Relaxed structures from a DFT study of an ordered monolayer of the alcohol C4H10O (R-OH → RO* + ½ H2, R = butyl) on bare Au(111)

They can include metastable forms, forms that only their symmetry keeps from distorting, and reference structures, such as a clean host or a free molecule. Many lattices were held, and may come from another functional. Learned potentials proposed many of the starting structures, and made any amorphous part.

A slab (20 Au, 8 C, 18 H and 2 O atoms), relaxed in rev-vdW-DF2 with the first 10 atoms held:
48
Lattice="-1.4497 7.5328 0 -4.3491 -2.5109 0 0 0 30" pbc="T T F"
Au -4.349 -0.837 1
Au -1.45 -0.837 1
Au -2.899 1.674 1
Au -4.349 4.185 1
Au -1.45 4.185 1
Au -2.899 -1.674 3.367
Au -4.349 0.837 3.367
Au -1.45 0.837 3.367
Au -2.899 3.348 3.367
Au -1.45 5.859 3.367
Au -4.304 2.479 5.708
Au -2.863 5.028 5.747
Au -2.855 -0.023 5.787
Au -1.403 2.511 5.752
Au -5.792 5.012 5.754
Au -4.287 -1.007 8.136
Au -2.74 1.766 8.085
Au -4.33 4.115 8.067
Au -1.508 4.272 8.106
Au -1.468 -0.845 8.22
O -4.276 0.868 9.519
O -2.783 6.524 10.331
H -3.534 4.568 10.521
H -3.294 -1.677 10.692
C -4.182 0.985 10.947
C -3.683 5.607 10.921
H -3.184 0.608 11.246
H -4.235 2.063 11.201
H -1.919 3.133 11.347
H -0.909 1.669 11.353
C -0.937 2.732 11.663
C -3.491 5.591 12.435
H -2.462 5.267 12.672
H -2.139 -0.906 12.808
H -4.383 3.653 12.775
H -5.529 4.984 12.803
C -4.515 4.692 13.128
C -0.781 2.847 13.185
H -4.11 0.024 13.468
H -0.864 3.91 13.481
H -2.829 2.293 13.705
H -1.672 0.944 13.757
C -1.796 2.018 13.968
C -4.418 4.741 14.651
H -3.162 -1.773 15.027
H -3.414 4.445 14.998
H -1.676 2.16 15.054
H -5.149 4.065 15.125

A slab (20 Au, 8 C, 18 H and 2 O atoms), relaxed in rev-vdW-DF2 with the first 10 atoms held:
48
Lattice="-1.4497 7.5328 0 -4.3491 -2.5109 0 0 0 30" pbc="T T F"
Au -4.349 -0.837 1
Au -1.45 -0.837 1
Au -2.899 1.674 1
Au -4.349 4.185 1
Au -1.45 4.185 1
Au -2.899 -1.674 3.367
Au -4.349 0.837 3.367
Au -1.45 0.837 3.367
Au -2.899 3.348 3.367
Au -1.45 5.859 3.367
Au -5.782 4.988 5.706
Au -2.878 5.003 5.728
Au -2.88 -0.002 5.76
Au -4.318 2.463 5.791
Au -1.459 2.498 5.772
Au -4.396 -0.921 8.085
Au -1.565 -0.807 8.084
Au -1.499 4.029 8.144
Au -4.343 4.21 8.062
Au -3.026 1.643 8.26
O -1.812 5.716 9.672
O -2.793 1.383 10.348
H -0.702 1.187 10.485
H -1.32 2.846 10.693
C -1.559 1.781 10.911
C -2.343 5.536 11.001
H -2.819 4.537 11.073
H -3.134 6.294 11.169
H -4.763 2.467 11.765
H -5.156 4.188 11.949
C -1.229 5.679 12.027
C -1.592 1.578 12.424
H -1.853 0.528 12.646
H -3.815 -1.22 12.689
H -4.329 0.459 12.785
H -2.406 2.201 12.839
C -4.613 -0.564 13.085
H -2.133 4.402 13.524
C -1.727 5.428 13.454
H -2.575 6.105 13.673
H -4.151 2.408 14.348
C -4.984 3.113 14.506
H -4.57 4.134 14.461
C -4.665 -0.67 14.609
H -0.592 0.823 14.928
H -1.063 2.535 15.029
H -3.691 -0.427 15.065
H -5.369 2.95 15.525

A slab (20 Au, 8 C, 18 H and 2 O atoms), relaxed in rev-vdW-DF2 with the first 10 atoms held:
48
Lattice="-1.4497 7.5328 0 -4.3491 -2.5109 0 0 0 30" pbc="T T F"
Au -4.349 -0.837 1
Au -1.45 -0.837 1
Au -2.899 1.674 1
Au -4.349 4.185 1
Au -1.45 4.185 1
Au -2.899 -1.674 3.367
Au -4.349 0.837 3.367
Au -1.45 0.837 3.367
Au -2.899 3.348 3.367
Au -1.45 5.859 3.367
Au -1.419 2.483 5.728
Au -2.881 5.018 5.712
Au -2.89 -0.018 5.78
Au -4.281 2.512 5.772
Au -5.76 5.008 5.756
Au -1.424 4.213 8.041
Au -4.356 -0.751 8.114
Au -2.719 6.742 8.054
Au -2.9 1.659 8.198
Au -4.255 4.068 8.194
O -4.035 5.828 9.616
O -1.472 1.558 9.964
H -1.687 3.585 10.508
C -1.328 2.608 10.916
C -3.799 5.895 11.025
H -4.596 0.236 11.133
H -2.766 5.559 11.246
H -2.414 -0.568 11.307
H -4.366 -2.271 11.373
H -4.607 3.996 11.672
C -4.818 5.076 11.808
H -3.159 2.276 12.019
C -2.068 2.281 12.207
H -1.797 1.255 12.513
H -2.034 4.277 13.027
C -1.72 3.262 13.327
C -4.804 5.444 13.296
H -3.601 -1.015 13.398
H -4.969 0.796 13.439
H -3.783 5.331 13.699
H -1.009 -0.284 13.802
H -1.177 6.055 14.086
C -1.419 7.128 14.144
H -3.45 2.828 14.586
C -2.353 2.891 14.668
H -1.989 1.91 15.016
H -5.727 4.914 15.204
H -2.117 3.633 15.447

A slab (12 Au, 4 C, 9 H and 1 O atoms), relaxed in rev-vdW-DF2 with the first 6 atoms held:
26
Lattice="0 5.0219 0 -4.3491 -2.5109 0 0 0 30" pbc="T T F"
Au -1.45 -0.837 1
Au -2.899 1.674 1
Au 0 1.674 1
Au -2.899 -1.674 3.367
Au -1.45 0.837 3.367
Au 0 3.348 3.367
Au -0.005 0.002 5.737
Au -2.898 -0.031 5.765
Au -1.422 2.534 5.763
Au -2.844 1.65 8.037
Au -4.189 -0.831 8.178
Au -1.363 4.043 8.218
O -0.886 0.549 9.85
H -3.544 2.188 10.752
H -3.381 -0.369 10.992
C -0.097 0.273 11.011
C -4.041 -0.932 11.683
H -0.711 -0.341 11.7
H -0.603 2.193 11.818
H -2.416 3.305 12.881
C -3.341 -1.129 13.029
H -2.364 0.82 13.059
H -3.984 -1.732 13.695
C -3.007 0.2 13.705
H -3.924 0.778 13.907
H -2.485 0.053 14.664

A slab (12 Au, 4 C, 9 H and 1 O atoms), relaxed in rev-vdW-DF2 with the first 6 atoms held:
26
Lattice="0 5.0219 0 -4.3491 -2.5109 0 0 0 30" pbc="T T F"
Au -1.45 -0.837 1
Au -2.899 1.674 1
Au 0 1.674 1
Au -2.899 -1.674 3.367
Au -1.45 0.837 3.367
Au 0 3.348 3.367
Au 0 0.005 5.747
Au -2.898 0.001 5.764
Au -1.462 2.506 5.759
Au -1.562 -0.76 8.126
Au -0.014 1.587 8.125
Au -2.814 1.75 8.154
O -0.068 3.459 9.695
H -3.535 -1.968 11.068
C -0.243 3.693 11.092
H -1.251 4.119 11.265
H -2.538 1.66 11.536
H -0.205 2.718 11.623
C -3.537 2.12 11.666
C -3.802 2.435 13.142
H -2.692 -0.712 13.23
H -0.451 0.392 13.233
H -3.856 1.491 13.714
H -1.753 2.891 13.744
C -2.754 3.351 13.77
H -2.995 -1.449 14.822

A slab (12 Au, 4 C, 9 H and 1 O atoms), relaxed in rev-vdW-DF2 with the first 6 atoms held:
26
Lattice="0 5.0219 0 -4.3491 -2.5109 0 0 0 30" pbc="T T F"
Au -1.45 -0.837 1
Au -2.899 1.674 1
Au 0 1.674 1
Au -2.899 -1.674 3.367
Au -1.45 0.837 3.367
Au 0 3.348 3.367
Au -1.461 2.516 5.739
Au -2.874 0.027 5.763
Au -0.005 4.99 5.764
Au -4.296 -0.86 8.029
Au -2.825 1.542 8.218
Au -1.301 4.197 8.187
O -2.303 3.031 9.863
H -0.578 2.111 10.655
C -1.474 2.688 10.977
H -0.417 4.562 11.033
H -2.063 2.031 11.649
C -1.045 3.95 11.713
H -1.95 -0.473 11.931
H -3.713 0.584 12.771
C -0.284 3.662 13.008
H -3.683 -1.91 13.14
H -0.891 3.003 13.654
C -4.274 2.426 13.769
H -0.835 0.455 14.08
H -3.687 2.207 14.676

A slab (28 Au, 8 C, 18 H and 2 O atoms), relaxed in rev-vdW-DF2 with the first 14 atoms held:
56
Lattice="-2.8994 10.0437 0 -4.3491 -2.5109 0 0 0 30" pbc="T T F"
Au -4.349 -0.837 1
Au -1.45 -0.837 1
Au -2.899 1.674 1
Au -4.349 4.185 1
Au -1.45 4.185 1
Au -5.799 6.696 1
Au -2.899 6.696 1
Au -2.899 -1.674 3.367
Au -4.349 0.837 3.367
Au -1.45 0.837 3.367
Au -5.799 3.348 3.367
Au -2.899 3.348 3.367
Au -4.349 5.859 3.367
Au -2.899 8.37 3.367
Au -2.909 0.01 5.749
Au -5.786 5.028 5.75
Au -4.328 7.538 5.735
Au -4.327 -2.472 5.753
Au -4.333 2.521 5.758
Au -1.456 2.492 5.795
Au -2.874 5.055 5.763
Au -1.386 4.028 8.083
Au -4.205 4.28 8.081
Au -4.281 9.201 8.096
Au -4.257 -0.95 8.243
Au -2.825 1.65 8.189
Au -5.755 6.687 8.169
Au -2.945 6.812 8.192
O -5.634 3.239 9.544
O -3.648 0.522 9.989
H -1.752 -0.248 10.487
H -3.604 -1.945 10.846
C -2.734 0.007 10.953
C -5.452 3.065 10.954
H -2.098 3.681 11.028
H -4.446 2.639 11.121
H -5.496 4.067 11.427
H -3.162 5.076 11.353
C -3.283 -1.238 11.639
C -2.156 4.657 11.551
H -2.527 0.806 11.699
H -4.25 7.89 11.918
H -4.189 -0.979 12.219
H -5.993 6.122 12.388
C -5.143 8.121 12.529
C -1.942 4.459 13.055
H -5.272 1.556 13.223
H -2.918 2.519 13.236
C -5.671 6.836 13.165
H -4.806 8.819 13.318
H -3.987 3.899 13.57
H -1.98 5.443 13.56
C -2.961 3.521 13.696
H -4.903 6.343 13.782
H -6.544 7.037 13.809
H -2.776 3.402 14.775

A slab (28 Au, 8 C, 18 H and 2 O atoms), relaxed in rev-vdW-DF2 with the first 14 atoms held:
56
Lattice="-2.8994 10.0437 0 -4.3491 -2.5109 0 0 0 30" pbc="T T F"
Au -4.349 -0.837 1
Au -1.45 -0.837 1
Au -2.899 1.674 1
Au -4.349 4.185 1
Au -1.45 4.185 1
Au -5.799 6.696 1
Au -2.899 6.696 1
Au -2.899 -1.674 3.367
Au -4.349 0.837 3.367
Au -1.45 0.837 3.367
Au -5.799 3.348 3.367
Au -2.899 3.348 3.367
Au -4.349 5.859 3.367
Au -2.899 8.37 3.367
Au -5.769 5.003 5.718
Au -4.313 7.571 5.744
Au -4.337 -2.499 5.763
Au -2.892 -0.03 5.769
Au -4.343 2.527 5.752
Au -1.41 2.535 5.762
Au -2.895 5.003 5.794
Au -2.815 1.636 8.041
Au -5.659 6.621 8.069
Au -2.802 6.706 8.112
Au -4.171 -0.858 8.232
Au -1.353 4.055 8.191
Au -4.182 4.213 8.222
Au -4.242 9.123 8.194
O -5.161 2.985 9.863
O -0.735 0.439 9.954
H -6.178 6.977 10.394
H -3.442 2.042 10.641
H -3.845 8.003 10.747
H -1.047 3.021 10.873
C -7.116 7.334 10.891
C -4.434 2.43 10.966
H -3.903 -1.958 11.644
C -5.242 1.318 11.617
C -3.444 8.653 11.553
H -4.246 3.249 11.691
H -5.983 5.002 11.806
H -1.893 4.226 11.869
H -4.315 9.001 12.141
H -3.56 5.95 12.237
C -2.491 7.836 12.426
H -3.603 0.295 12.584
H -1.378 1.397 12.842
C -4.576 0.738 12.866
C -3.172 6.61 13.032
H -6.428 5.963 13.229
C -1.103 2.199 13.548
H -4.348 1.551 13.579
H -2.474 6.023 13.65
H -4.023 6.901 13.67
H -2.041 2.648 13.914
H -0.594 1.738 14.408

A slab (28 Au, 8 C, 18 H and 2 O atoms), relaxed in rev-vdW-DF2 with the first 14 atoms held:
56
Lattice="-2.8994 10.0437 0 -4.3491 -2.5109 0 0 0 30" pbc="T T F"
Au -4.349 -0.837 1
Au -1.45 -0.837 1
Au -2.899 1.674 1
Au -4.349 4.185 1
Au -1.45 4.185 1
Au -5.799 6.696 1
Au -2.899 6.696 1
Au -2.899 -1.674 3.367
Au -4.349 0.837 3.367
Au -1.45 0.837 3.367
Au -5.799 3.348 3.367
Au -2.899 3.348 3.367
Au -4.349 5.859 3.367
Au -2.899 8.37 3.367
Au -2.88 -0.015 5.737
Au -5.782 5.022 5.741
Au -4.349 2.531 5.762
Au -1.419 2.553 5.751
Au -2.912 5.013 5.787
Au -4.35 7.564 5.755
Au -2.909 10.034 5.768
Au -2.809 1.645 8.051
Au -5.774 6.666 8.139
Au -2.871 6.705 8.092
Au -4.286 -0.869 8.153
Au -1.383 4.1 8.182
Au -4.255 4.238 8.225
Au -4.329 9.179 8.226
O -5.105 2.95 9.908
O -1.505 -0.624 10.324
H -3.34 1.861 10.331
H -5.21 6.813 10.476
H -2.94 7.957 10.654
C -4.232 2.31 10.843
H -1.031 3.015 10.847
C -3.864 8.38 11.11
C -4.827 7.244 11.435
H -3.837 3.079 11.534
C -4.966 1.213 11.595
H -3.373 5.663 11.639
H -3.187 0.076 12.006
H -5.627 4.569 11.995
H -5.712 7.649 11.958
H -1.481 4.166 12.127
H -3.546 8.85 12.068
C -4.148 6.15 12.262
H -0.834 1.098 12.458
C -4.064 0.449 12.565
C -5.116 5.104 12.809
H -3.609 6.622 13.104
C -4.799 -0.717 13.224
H -3.679 1.14 13.337
H -4.593 4.357 13.429
H -5.886 5.577 13.441
H -1.313 2.148 13.814
H -4.14 -1.28 13.903
